With r2SCAN meta-GGA, we obtain for Ta8Hg2Zn2C7 (P-3m1) a magnetic moment per atom of 0.00 μ_B/atom.
With r2SCAN meta-GGA, we obtain for cubic LiTl₈YCu₆F₂₄ (Pm-3) a magnetic moment per atom of 0.15 μ_B/atom.
With HSE06+D3, we obtain for rhombohedral LiTaS₂ (R3m) a magnetic moment per atom of 0.00 μ_B/atom.
With r2SCAN meta-GGA, we obtain for tetragonal Na₂Si₂O₅ (I4cm) a magnetic moment per atom of 0.00 μ_B/atom.
With r2SCAN meta-GGA, we obtain for CuInMo2O8 (C2/m) a magnetic moment per atom of 0.00 μ_B/atom.
Calculations on trigonal BaSr₂Mg₂Cu₂P₄ (P-3) with HSE06 hybrid DFT yield a magnetic moment per atom of 0.00 μ_B/atom.
Calculations on triclinic Bi₂Mn₄O₁₇ (P-1) with r2SCAN+rVV10 yield a magnetic moment per atom of 0.00 μ_B/atom.
With r2SCAN+rVV10, we obtain for Mg34SiTe36 (Pm) a magnetic moment per atom of 0.00 μ_B/atom.